Simulation summary

| Compound | Space group | Theory | Smallest vertical gap relative to the band gap E_g, both from DD-r2SCANH [eV] |
|---|---|---|---|
| BaZn(CN2)2 | Pbca | DD-r2SCANH with spin-orbit coupling | 0.11 |
| Ca4Al2Si2O11 | C2 | DD-r2SCANH | 0.00 |